First-principles data

compound, symmetry, case, theory, remark, electron effective mass [m_e]
Ga1 N1, -, ultrathin sheet, revPBE+D3(BJ), -, 0.23
B3 Ga2 P5, No. 44, uniaxially strained by -2.4% along [001], DFT-r2SCAN, -, 0.30
Al3 In1 P4, No. 156, "under biaxial strain of +3% in the (11-20) plane, other dimensions fixed", DFT-PBE, doubtful, 0.40
Na2 O2 Pt1, No. 71, -, DFT (LDA), -, 0.86
InGaN2, Cm, +3% uniaxial strain along [100], GLLB-SC, -, 0.08
N2 Rb1 Sc1 Zn1, No. 115, -, DFT-r2SCAN, -, 0.30
Ga1 In4 N6 Sc1, No. 12, "(001) biaxial strain, ε = -1.6%", DFT-PBEsol, -, 0.12
F6 Ga1 Na3, No. 225, -, SCAN, -, 0.56
S4 Se3 Zn7, No. 160, -, DFT-PBEsol, -, 0.13
Cl2 P1 Sb1 Sn2, -, ultrathin sheet, DFT-PBEsol, -, 0.12
Ca2 I1 P1, No. 166, "under uniaxial strain of +2.4% in the [11-20] direction, other dimensions fixed", DFT-PBE, doubtful, 0.50
Ge4 S1 Se2 Te1, No. 6, -, MS2, doubtful, 0.36
Al1 As1 In2 P2, No. 44, uniaxially strained by -3% along [010], GLLB-SC, -, 0.11
Mo1 S6 Se2 W3, No. 44, "(010) biaxial strain, ε = +2%", GFN1-xTB (tight binding), -, 0.69
Ca1 Li1 P1, No. 189, -, rSCAN, -, 0.38
C2 Na2 Pd1, No. 164, pressurized to 5 GPa, BLYP, -, 0.23
K1 O6 Sc1 Sn2, No. 38, pressurized to 10 GPa, DFT-r2SCAN, -, 0.28
ZrSiC2, P63mc, -, DFT-PBEsol, -, 0.45
N8 Si3 Zr3, No. 6, -, DFT-PBE, doubtful, 1.33
Mg1 O3 Ti1, No. 148, in the MgSnO3 lattice, DFT-r2SCAN, doubtful, 3.62
CaH4ZnO4, -, "sheet, -1% biaxial strain in its plane", GLLB-SC, -, 0.59
wurtzite AlN, No. 186, "(10-10) biaxial strain, ε = -2.4%", DFT-PBEsol, -, 0.31
Al1 B3 N4, No. 44, -, PBE+D3(BJ), doubtful, 0.94
Cd1 Se4 Zn3, No. 215, "(001) biaxial strain, ε = +1.6%", GLLB-SC, -, 0.11